Calculated properties

compound & symmetry & system & method & remark & result \\
\hline
monoclinic hafnia & P2$_{1}$/c & carbon in an interstitial position ($\mathrm{C_{i}}$), spin state with total moment 1 μB for defect charge +3 and 0 μB for defect charge +2, metastable form of the defect at charge +2 & HISS & one charge is never the lowest (negative U) & mass-weighted displacement ΔQ between the charge states (+3/+2) 3.36 amu^½ Å; largest displacement of an atom between the charge states (+3/+2) 0.31 Å \\
4H-silicon carbide & P6$_{3}$mc & oxygen substitutional on carbon (OC), at the h site of C, total magnetic moment 0 μ_B for q = +2 and 1 μ_B for q = +1 & r2SCAN meta-GGA & - & mass-weighted displacement ΔQ between the charge states (+2/+1) 2.23 amu^½ Å; largest displacement of an atom between the charge states (+2/+1) 0.44 Å \\